Computed values

According to r²SCAN, HoNiSi2 (Cmcm) has a compression modulus of 135 GPa.
At the a hydrogen-like model (on r2SCAN's band mass) level, F_O in tetragonal rutile tin(IV) oxide (remark: a hydrogen-like estimate) shows an E_C − E_D of 0.03 eV and a depth ΔE of the deepest defect level from the closer of E_c and E_v of 0.03 eV.
According to r²SCAN, the (111) surface of Sc3Tl (Pm-3m) has a γ_surf of 1.14 J m⁻².
At the BEEF-vdW, on RPBE's structures level, the (210) surface of SmRhBi (Pnma) shows a ΔE_ads of H* (DFT, BEEF-vdW) of -0.48 eV, an E_ads of OOH (BEEF-vdW) of 1.90 eV and a hydrogen adsorption energy minus OOH adsorption energy calculated with the BEEF-vdW functional of -2.38 eV.
According to r2SCAN+U, Bi4Cu3V2O14 (P-1) has a total magnetic moment per atom of 0.00 μB/atom.
According to r2SCAN+rVV10, the (101) surface of Ba2Sb3 (P21/c) has a γ_surf of 0.57 J m⁻².
At the r²SCAN level, the (110) surface of SrBi2Nb2O9 (Cmc21) shows a γ_surf of 0.91 J m⁻².
At the HSE06 level, YGaTeO6 (P-31c) shows a calculated band gap of 5.32 eV.
At the r2SCAN+D4 level, hexagonal GST-124 shows an atomic volume of 31.2 Å^3/atom.
According to r²SCAN, CoPt2 (I4_1/amd) has an enthalpy of formation of -0.13 eV per atom.
According to r²SCAN, CoNi7Si8 (Pm) has a compression modulus of 186 GPa.
According to r2SCAN+D4, Mo5Te2Se6 (Cmce) has a total magnetic moment per atom of 0.00 μB/atom.
At the r²SCAN level, the (0001) facet of zirconium nitride fluoride (ZrNF) (R-3m) shows a γ_surf of 0.45 J m⁻².
According to r²SCAN, the (11-1) BaSrCaWO6 surface (Cm) (remark: with the H2O split) has an adsorption energy for H2O bound to a cationic metal or metalloid centre of -2.12 eV and a relative energy of adsorption ΔE_ad(CO) − ΔE_ad(H2O) at a surface metal or metalloid ion of 1.77 eV.
At the HSE06 level, SrLaCuSe3 (Pnma) shows a calculated smallest direct band-gap energy E_g,dir of 1.17 eV.
According to r²SCAN, the (30-31) Hf6ZrTi surface (P-6m2) has a γ_surf of 1.98 J m⁻².
According to the study of a defect (r2SCAN+rVV10, against HSE06's band edges), Sb_Te in Ag2CdSiTeSe3 (Cm) has an E_form (mid-gap Fermi level, growth conditions favoring the defect) of 0.92 eV.
According to r²SCAN, Ca9Pb3O2 (P-3m1) has a compression modulus of 46 GPa.
At the r2SCAN+rVV10 level, Er2SnTe (I4_1/amd) shows an enthalpy of formation of -1.22 eV per atom.
According to r²SCAN, Pd2Ag4Zn (I4/mmm) has a density of 10.54 g/cc, a formation energy with respect to competing phases of -1 meV/atom, a crystal binding energy relative to isolated atoms of 3.24 eV per atom and a Fermi-level density of states of 0.24 per eV per atom.
According to r²SCAN, CaLaCu4 (Imm2) (spin-unpolarized) has an atomic volume of 19.1 Å^3/atom.
According to r²SCAN, the (100) Na3Ge3Mo2O12 surface (Ia-3d) has a γ_surf of 0.97 J m⁻².
According to r2SCAN+rVV10, the (51-1) Ba19Ga9N9 surface (C2/m) has a work function Φ of 2.10 eV.
According to the study of a defect (r2SCAN, against HSE06's band edges), Co_Si in 4H-carborundum has an E_form (mid-gap Fermi level, growth conditions favoring the defect) of 3.84 eV and a mid-gap defect formation energy minimised over sites and allowed chemical potentials of 3.84 eV.
According to r²SCAN, Ba2Y2O5 (Ima2) has a compression modulus of 90 GPa.
At the r2SCAN+rVV10 level, beta-pyrochlore CsW2O6 (spin-unpolarized) shows a calculated band gap of 0.00 eV.
At the G₀W₀@r2SCAN, with the vacuum from r2SCAN level, the (001) facet of barium metagermanate (BaGeO3) (P2_1/c) shows an E_vac − E_CBM (G0W0, most stable face) of 1.83 eV and an E_vac − E_VBM (G0W0, lowest-energy surface) of 8.04 eV.
According to r2SCANh, FeRe2O8 (C2/m) has a max. atomic moment of 3.50 Bohr magnetons, a saturation magnetization of 0.26 T and an energy of the lowest non-ferromagnetic order relative to the ferromagnetic state of 0.0 meV per magnetic atom.
According to r2SCAN+rVV10, Tl2SnSb2Te6 (P-31m) has an enthalpy of formation of -0.19 eV per atom.
According to r²SCAN, Ba6Mg7 (R-3m) has a mean formation energy of a set of vacancies of 0.58 eV.
According to r²SCAN, the (100) murdochite-type Ni6MnO8 surface has a H2O adsorption energy (r2SCAN) of -0.75 eV.
At the HSE06+D3 level, Hg2ZnTe3 (Cc) shows a calculated band gap of 0.77 eV.